Calculated properties

Crystal	Symmetry	System	observed	Functional	Remark	Result
CsBaCl3	P4/mbm	on the lattice of CsSrCl3	-	DD-PBE0	-	calculated electronic band gap 8.3 eV
KRbNaInF₆	F4̄3m	-	-	DFT-HSE06	-	heat of formation -2.8 eV per atom
B4 ZnO	-	-2.25% biaxial strain in the (10-10) plane, other dimensions held	unstrained ZnO (P63mc): band gap = 3.2 eV (300 K)	DFT-HSE06	-	calculated direct band gap 2.596 eV
CaZrN₂	R3̄m	at 1.5 GPa	-	DFT-r2SCAN	without LO-TO splitting	highest Γ-point phonon frequency 621 1/cm
MnInGaTe₄	I4̄	-	-	PET-OMat-S (machine-learned potential)	not the ground state	bulk modulus B 24 GPa
In₂Al₂AsSb₃	P4̄m2	-	-	TPSS	-	mean atomic volume 31 Å³ per atom
ZnBiCl	Cmcm	-	-	r2SCAN+D3(BJ)-ATM	-	heat of formation -0.6 eV per atom
BeAg₂GeS₄	I4̄	-	-	PET-OMAD-S (machine-learned potential)	-	elastic tensor component C44 26.58 GPa; polycrystalline Poisson's ratio ν (Hill average) 0.356; vL (polycrystal) 4.718 km s⁻¹; polycrystalline shear wave velocity 2.232 km s⁻¹; ΘD (elastic) 279.2 K